Calculated properties

We ran LDA on HfSi2GeO8 (P-1) and found that its energy of formation is -3.0 eV per atom.
When ordered Cd0.25Mg0.25Zn0.5Te (Pm) is calculated with PBEsol, the density is 5.250 g/cm³, the mean distance to the nearest neighbour is 2.673 Å, the lattice constant a is 7.316 Å, the lattice constant b is 4.413 Å, the lattice constant c is 7.621 Å and the β of the conventional cell is 90.01 °.
We ran HSE06 on a 2D form of In6TeSe2S3 (Cm) (1L) and found that its computed smallest direct gap is 2.390 eV.
We ran r2SCAN on the (110) surface of chalcopyrite CuGaSe2 (I-42d) (8.0 Å film) and found that its electron affinity is 4.1 eV. Experimentally, CuGaSe2 (I-42d) has an electron affinity of 4 eV.